Calculated properties

When Th2LaCsO6(11-20) surface (P-3m1, trigonal) is calculated with HSE06, as a correction to r2SCAN, the IP (HSE06) is 4.85 eV and the electron affinity (EA) from the HSE06 hybrid functional is 0.72 eV.
We ran HSE06, as a correction to r2SCAN+rVV10 on the (100) surface of Cs2KNa4SbTe2 (I4/mmm) (atoms: as cut) and found that its IP (HSE06) is 3.71 eV and its electron affinity (EA) from the HSE06 hybrid functional is 1.71 eV.
When AlNaCs2As2(010) surface (Ibam, orthorhombic) is calculated with HSE06, as a correction to r2SCAN+rVV10, the IP (HSE06) is 1.80 eV and the electron affinity (EA) from the HSE06 hybrid functional is -0.28 eV.
When AlCuF6(01-12) surface (R-3, rhombohedral) is calculated with HSE06, as a correction to r2SCAN, the IP (HSE06) is 13.46 eV and the electron affinity (EA) from the HSE06 hybrid functional is 9.64 eV.
We ran HSE06, as a correction to r2SCAN+rVV10 on the (100) surface of Pb3Hf5Si8O32 (P-4m2) and found that its IP (HSE06) is 9.02 eV and its hybrid-functional (HSE06) electron affinity at the most stable facet is 5.91 eV.
We ran HSE06, as a correction to r2SCAN+rVV10 on MgLi2Cs3PSeS(010) surface (Pmn2_1, orthorhombic) and found that its IP (HSE06) is 1.79 eV and its hybrid-functional (HSE06) electron affinity at the most stable facet is -0.65 eV.
We ran HSE06, as a correction to r2SCAN on Ta3Y2NdO12(010) surface (C2/c, monoclinic) (against: SiC) (remark: 4f levels left out) and found that its IP (HSE06) is 8.45 eV and its electron affinity (EA) from the HSE06 hybrid functional is 2.76 eV.
We ran HSE06, as a correction to r2SCAN on PaLaO4(01-12) surface (R-3m, rhombohedral) and found that its IP (HSE06) is 7.10 eV and its electron affinity (EA) from the HSE06 hybrid functional is 2.14 eV.
When ordered Mg0.75Cd0.25Te(010) surface (Pmn2_1, orthorhombic) (against: water) is calculated with HSE06, as a correction to r2SCAN+rVV10 (remark: about 0.4 eV less on a face of like energy), the IP (HSE06) is 6.28 eV and the electron affinity (EA) from the HSE06 hybrid functional is 3.23 eV.
When HgBe6H12(21-31) surface (R-3, rhombohedral) (against: Si) is calculated with HSE06, as a correction to r2SCAN+rVV10, the IP (HSE06) is 6.46 eV and the electron affinity (EA) from the HSE06 hybrid functional is 1.98 eV.
We ran HSE06, as a correction to r2SCAN on La2O6Se(310) surface (C2/c, monoclinic) (against: GaN) and found that its IP (HSE06) is 7.55 eV and its electron affinity (EA) from the HSE06 hybrid functional is 2.08 eV.
When the (100) surface of KMgAs (P4/nmm) (atoms: as cut) is calculated with HSE06, as a correction to r2SCAN+rVV10, the IP (HSE06) is 4.25 eV and the electron affinity (EA) from the HSE06 hybrid functional is 2.23 eV.
When the (100) surface of WMoS4 (Pmma) (against: TiO2) is calculated with HSE06, with the vacuum from r2SCAN+rVV10, the IP (HSE06) is 5.60 eV and the electron affinity (EA) from the HSE06 hybrid functional is 4.18 eV.
When AgLiF6(01-12) surface (R-3, rhombohedral) is calculated with HSE06, as a correction to r2SCAN+rVV10, the IP (HSE06) is 11.72 eV.
When a (001) slab of Hg(NO3)I (mercury(II) iodide nitrate) (Pnma, orthorhombic) is calculated with HSE06, with the vacuum from r2SCAN+rVV10, the IP (HSE06) is 7.44 eV and the hybrid-functional (HSE06) electron affinity at the most stable facet is 3.76 eV.
When a (100) slab of NaH (sodium hydride) (Fm-3m, cubic) (against: Si) is calculated with HSE06, as a correction to r2SCAN+rVV10, the IP (HSE06) is 4.99 eV and the electron affinity (EA) from the HSE06 hybrid functional is 0.09 eV.
When CaBa3As2F2(001) surface (P-1, triclinic) is calculated with HSE06, as a correction to r2SCAN+rVV10 (remark: about 0.9 eV more on a face of like energy), the IP (HSE06) is 2.27 eV and the hybrid-functional (HSE06) electron affinity at the most stable facet is -0.02 eV.
We ran HSE06, as a correction to r2SCAN+U+rVV10 on a (001) slab of NiV2O6 (nickel metavanadate) (C2/m, monoclinic) and found that its IP (HSE06) is 7.73 eV and its hybrid-functional (HSE06) electron affinity at the most stable facet is 4.19 eV.
We ran HSE06, as a correction to r2SCAN+rVV10 on a (0001) slab of Ga2O3 (gallium oxide) (P-3m1, trigonal) (remark: the crystal distorts in a learned potential) and found that its IP (HSE06) is 9.61 eV and its electron affinity (EA) from the HSE06 hybrid functional is 7.67 eV. Experiment gives Ga2O3 (β) an electron affinity of 4 eV (bulk).
When the (001) surface of Mg4CdTe5 (I-4m2) (against: water) is calculated with HSE06, as a correction to r2SCAN+rVV10, the IP (HSE06) is 5.95 eV and the electron affinity (EA) from the HSE06 hybrid functional is 2.93 eV.
We ran HSE06, as a correction to r2SCAN+rVV10 on RbKBiBO6C(0001) surface (R-3m, rhombohedral) (against: Si) and found that its IP (HSE06) is 4.45 eV and its electron affinity (EA) from the HSE06 hybrid functional is -0.22 eV.
When the (010) surface of stibioclaudetite (SbAsO3) (P21/c) is calculated with HSE06, as a correction to r2SCAN+rVV10, the IP (HSE06) is 6.22 eV and the hybrid-functional (HSE06) electron affinity at the most stable facet is 1.76 eV.
We ran HSE06, as a correction to r2SCAN+rVV10 on PdCd7Cl12F6(0001) surface (P312, trigonal) and found that its IP (HSE06) is 8.70 eV and its hybrid-functional (HSE06) electron affinity at the most stable facet is 5.74 eV.
When Bi5TlB10O24(001) surface (P-1, triclinic) is calculated with HSE06, as a correction to r2SCAN+rVV10, the IP (HSE06) is 8.93 eV and the electron affinity (EA) from the HSE06 hybrid functional is 5.68 eV.